Formula  Space group  System  Method  Result
BaO8Cl2  Fddd  substitutional F on the O site (2-fold site), 1 in 32  SevenNet-0 (machine-learned potential)  substitution energy -0.97 eV
La2H5(110) slab  I41/amd  7.8 Å film  PET-OMat-S (machine-learned potential)  surface energy 0.73 J/m2
In4P3As  -  (11-20) slab, about 10 Å thick ({110} on the underlying cubic axes), with N for the outermost As  GGA-PBEsol  ionization potential 5.08 eV
Co2TlSe2  I4/mmm  (101) surface, 7.3 Å film  GGA-PBEsol  surface energy 0.50 J/m2